First-principles data

With HSE06, we obtain for a Ga–F defect pair (GaZr–FO) in monoclinic O2Zr (charge -1, spin 1/2, on the O site with 3 Zr at a mean 2.09 Å, about C1 symmetry, nucleus: O with 3 Zr at 2.08 to 2.18 Å, 2.48 Å from the atom with the most spin) (remark: this charge is never the stable one) a smallest-magnitude principal value of the ¹⁷O hyperfine tensor of -35.6 MHz, a ¹⁷O principal hyperfine coupling constant (middle by magnitude) of -35.7 MHz, an oxygen-17 hyperfine interaction tensor eigenvalue farthest from zero of -45.1 MHz and a core-polarization contribution to the ¹⁷O isotropic hyperfine coupling constant of 1.64 MHz. With r2SCAN, we obtain for an O atom (bonded to 4 Zn; 3.25 Å from the defect) at an O vacancy with one H 2.6 Å away (charge -1; as H on metal; the missing O was bonded to 2 In and 2 Zn; the metals nearest to the vacant site are In at 1.6 Å, In at 1.9 Å, Zn at 2.6 Å, Zn at 2.7 Å and Zn at 2.9 Å) in a-InGaZnO (In:Ga:Zn = 5:1:6) (remark: such values missed their lab check; a learned potential made the glass; it may ionize in a larger cell; metals trap two of the electrons, and in HSE06 such forms are almost never as stable as charge +1) a C_Q(¹⁷O) of 2.04 MHz and an EFG asymmetry parameter η of 0.89. Calculations on an O atom (bonded to 1 Ga and 2 Zn; 3.06 Å from the defect) at an O vacancy with one H 4.2 Å away (charge -1; as H on metal; the missing O was bonded to 4 Zn; the metals nearest to the vacant site are Zn at 1.5 Å, Zn at 1.7 Å, In at 2.1 Å, Zn at 2.7 Å and Zn at 3.3 Å) in a-InGaZnO (In:Ga:Zn = 1:1:4) with HSE06 on r²SCAN geometries (remark: such values missed their lab check; a learned potential made the glass; it may ionize in a larger cell; metals trap two of the electrons, and in HSE06 such forms are almost never as stable as charge +1) yield a C_Q(¹⁷O) of 5.24 MHz. Calculations on a Ga atom (bonded to 4 O; 3.77 Å from the defect) at an O vacancy (charge +2; the missing O was bonded to 2 Ga and 2 Zn; nearest metals Ga at 1.8 Å, Ga at 2.0 Å, Zn at 2.1 Å, Zn at 2.6 Å and Zn at 3.4 Å) in gallium zinc oxide (amorphous, 1 Ga per 1 Zn) with r2SCAN (remark: such values missed their lab check; a learned potential made the glass) yield a ⁷¹Ga quadrupole coupling constant (C_Q) of 15.0 MHz and an EFG asymmetry parameter η of 0.77. Calculations on a Si–C defect pair (SiHf–CO) in polar orthorhombic HfO2 (#29) (charge +1, spin 1/2, on the O site with 4 Hf at a mean 2.18 Å, about C1 symmetry, nucleus: Hf with 7 O at 2.01 to 2.36 Å, 3.23 Å from the atom with the most spin) with r²SCAN on HSE06 geometries (remark: the electron may be partly the host's own) yield a Voronoi atomic spin population ρ of 0.009 electrons. With LDA, we obtain for polar orthorhombic (Pca21) HfO2 with Ba on 6.25% of the cation sites and compensating vacancies on 3.12% of the O sites ((001) film at -2% biaxial strain, one quasi-random Hf30Ba2O62 cell, uniform polarization reversal with oxygen crossing the cation planes, through Pbcm) (remark: the same calculation in r2SCAN+rVV10 missed its lab check; real films switch at far lower fields) a forward intrinsic coercive field (maximum-slope estimate from the switching path) of 21.4 MV/cm and a backward intrinsic coercive field (maximum-slope estimate from the switching path) of 18.5 MV/cm. Calculations on the gas-phase dissociation Cu(nacnac)(CNMe)⁺ → Cu(nacnac)⁺ + CNMe (CNMe: methyl isocyanide, nacnac: N,N'-dimethyl-2,4-pentanediiminato) with ωB97M-V//ωB97X-D3(BJ) (remark: not checked against measurements) yield a fragmentation energy at 0 K of 1.99 eV. With LDA, we obtain for wurtzite Zn0.67Mg0.33O:In with 4.17% cation-site substitution and 2.08% of cation sites vacant for charge compensation (stress-free, one quasi-random Zn29Mg16In2O48 cell) (remark: the same calculation in r2SCAN+rVV10 missed its lab check) a high-frequency dielectric constant perpendicular to the c axis of 4.04 and a high-frequency relative permittivity ε∞ along c of 4.13. Calculations on the reaction MoH2(EtCp)2* → MoH(EtCp)2* + H* on Mo(110) precovered with 9.1 CO per nm² (1.75 nm² cell) with RPBE//rev-vdW-DF2 yield an energy of the activated complex relative to the reactant in the gas phase of 1.65 eV and a ΔETS relative to the clean surface (gas-phase reference for both) of 3.61 eV. With r2SCAN, we obtain for a Si dangling bond (backed by three Si) near the interface of HfSiO4 on Si(001) (0.6 Å into the Si from interface 1, the upper (001) face of Si against HfSiO4, total charge 0, reaction: Si• + H2S → Si-SH + H) (remark: one path at one site in one model; a route with other bond changes is lower; the released atom ends up bonded, not free; an end point may not be fully relaxed; more than one step, with one saddle converged; not checked against measurements) a transition-state energy, ETS, with the bare neutral dangling bond and H2S in the gas phase as the energy zero of 0.97 eV. Calculations on F/1H-WSe2 (one F atom, pristine free-standing monolayer) (at the transition state for passing through) with HSE06-D3(BJ) on r²SCAN+rVV10 geometries yield a total spin magnetic moment of 1 μ_B and a theoretical Eg at Γ (81-atom periodic sheet) of 0.77 eV. With r²SCAN-D4/SMD//B3LYP-D4 with no outer waters, we obtain for the aqueous conversion of [Mg(C6H6O7)(H2O)3] (octahedral, singlet, ligand bound by 1 alcohol OH and 2 carboxyl O, protonated at carboxyl O and coordinated alcohol O) to [Mg(C6H6O7)(H2O)4] (octahedral, singlet, ligand bound by 1 alcohol OH and 1 carboxyl O, protonated at carboxyl O and coordinated alcohol O) (balanced by liquid water; ligand, in any protonation state: citrate) (remark: not checked against measurements) a standard-state Gibbs free energy change (25 °C) of 27.4 kJ mol⁻¹. Calculations on aqueous [SbBr(OH)2(H2O)] (seesaw, singlet) with B3LYP-D4/C-PCM with no outer waters yield a max. harmonic vib. freq. of 3808 cm-1. With HSE06, we obtain for Au in an interstitial position (Au(i)) in rutile F2Mg (#136) a dNN(Au–F) at q = +1 of 2.13 Å and a dNN(Au–Mg) at q = -1 of 2.48 Å. With optB88-vdW on rev-vdW-DF2 geometries, we obtain for an ordered monolayer of the thiol C11H22S (R-SH → RS* + ½ H2, R = undec-10-enyl) on clean NiAl(110) surface (3.46 molecules per nm², 2 per cell) (remark: this kind of calculation missed its lab check; such changes were mostly too negative; noisy by about 0.05 eV) a work function difference (coated minus uncoated) of -0.73 eV. With r²SCAN ΔSCF, we obtain for an O atom (neighbours Ga at 1.82 Å (which has 4 O), Ga at 1.85 Å (4 O), In at 2.15 Å (5 O); 3.75 Å from the defect) at an O vacancy (charge +2; the missing O was bonded to 1 In, 1 Ga and 2 Zn; nearest metals Zn at 1.9 Å, Ga at 2.2 Å, In at 2.6 Å, Zn at 2.7 Å and Zn at 3.0 Å) in amorphous InGaZnO4 with a low mass density of 4.75 g cm⁻³ (remark: not checked against measurements; a learned potential made the glass; includes a lasting rearrangement of the glass; without the cell's charged background, about 0.2 eV higher per unit of positive charge) a ΔBE(O 1s) relative to the O mean in the defect-free film of 0.24 eV. With r²SCAN on HSE06 geometries, we obtain for a Hg-for-Ge substitution (HgGe) in rutile GeO2 (#136) (charge 0, spin 1, about D2h symmetry, nucleus: Ge with 6 O at 1.84 to 1.91 Å, 3.49 Å from the atom with the most spin, mean of 4 alike) a ⁷³Ge quadrupolar coupling constant of 24.5 MHz and a Voronoi atomic spin population ρ of 0.001 electrons. Calculations on an ordered monolayer of the phosphonic acid C6H7O3P (R-PO(OH)2 → RPO3* + H2, R = phenyl) on bare Ir(111) (4.49 molecules per nm², 2 per cell) with BEEF-vdW on rev-vdW-DF2 geometries (remark: not checked against measurements; a thicker slab probably binds a little more strongly) yield a monolayer formation energy per molecule from the uncoated substrate and the vapor (negative values favorable) of -0.60 eV. With r²SCAN+rVV10, we obtain for tetragonal (P4mm) BaTiO3(001) sandwiched between short-circuited Pt(001) electrodes (17 cation planes thick, ending in TiO2, fcc Pt strained to fit the film, abrupt single-domain model, with Al in place of all the outermost cations at its top interface, polarized toward the top interface, planes counted from the interface that the polarization points away from) (remark: not checked against measurements) an out-of-plane polar cation–anion displacement δz in cation plane 7 of 0.11 Å, an out-of-plane polar cation–anion displacement δz in cation plane 8 of 0.09 Å, an out-of-plane polar cation–anion displacement δz in cation plane 9 of 0.11 Å, an out-of-plane polar cation–anion displacement δz in cation plane 10 of 0.09 Å, an out-of-plane polar cation–anion displacement δz in cation plane 11 of 0.11 Å and an out-of-plane polar cation–anion displacement δz in cation plane 12 of 0.09 Å. With rev-vdW-DF2, we obtain for the reaction Rh(acac)(cod)* + O* → Rh(acac)* + cyclo[CH(O)CH2CH2CHCHCH2CH2CH]* on Rh(111) precovered with 5.1 O per nm² (1.57 nm² cell, acac: acetylacetonate, cod: 1,5-cyclooctadiene) (remark: this method missed its lab check on clean surfaces' barriers; the barrier may be far too high, as the path may not begin at the reactant's lowest pose; the path may rise further; only an estimate, as no saddle converged) an activation energy relative to the separately adsorbed reactants of 2.97 eV. Calculations on the metal atom (of those within 4 Å) whose 1s level changes most at interstitial H (charge +1) in a-InGaZnO (In:Ga:Zn = 2:3:1) with r²SCAN ΔSCF (remark: not checked against measurements; a learned potential made the glass; without the cell's charged background, about 0.2 eV higher per unit of positive charge; some sites include a lasting rearrangement of the glass) yield an average Ga 2p binding energy shift for 20 sites occupied by Ga, with respect to the Ga average in the defect-free film of 0.24 eV, a Ga 2p XPS binding-energy shift from the element's average in the defect-free film (lowest of 20 sites occupied by Ga) of -0.20 eV, a Ga 2p core-level binding energy shift relative to the Ga average in the defect-free film (maximum over 20 sites where the atom is Ga) of 0.66 eV, an average Ga 2p chemical shift for gallium bonded to 4 O (16 sites, relative to the mean gallium binding energy in the defect-free film) of 0.28 eV and an average Ga 2p chemical shift for gallium bonded to 5 O (3 sites, relative to the mean gallium binding energy in the defect-free film) of -0.04 eV. With transition-state theory on HSE06-D3(BJ)//r²SCAN+rVV10 with a ωB97M-V cluster correction, we obtain for the etch step (*Si)SiF3 + *Ge-F → *Si-*Ge + SiF4(g), where the two that stay were already bonded before the step (SiF4 leaving, with a neighbour's F; once the site has reacted with 2 F2) on Si0.5Ge0.5(100)-(2×1), with one F on each dimer atom (at the Si that starts bonded to F at 1.56, F at 1.58, F at 1.60 and Si at 2.33 Å, whose 2.33 Å bond breaks, 1.22 nm² cell) (remark: r2SCAN+rVV10 missed its lab check on barriers; one random arrangement of the alloy) a log10(k/s⁻¹) for barrier crossing at 25 °C of -2.7, a log10(k/s⁻¹) for barrier crossing at 250 °C of 3.9 and a log10(k/s⁻¹) for barrier crossing at 600 °C of 7.4. Calculations on an O atom (bonded to 1 In and 2 Ga; to 2 In and 1 Ga without the defect; 3.66 Å from the defect) at an O vacancy (charge 0; the missing O was bonded to 2 In and 1 Ga; nearest metals Ga at 1.6 Å, In at 1.7 Å, In at 2.7 Å, In at 2.9 Å and Ga at 3.4 Å) in indium gallium oxide (amorphous, 1 In per 2 Ga) with LAK on r²SCAN geometries (remark: such values missed their lab check; a learned potential made the glass; the sign means little, as η is near 1) yield a C_Q(¹⁷O) of -4.69 MHz. With RPBE on r²SCAN geometries, we obtain for Si on Os's site in OsAl (Pm-3m) (remark: not checked against measurements) a Si impurity formation energy, referenced to bulk Si and bulk Os of 0.70 eV.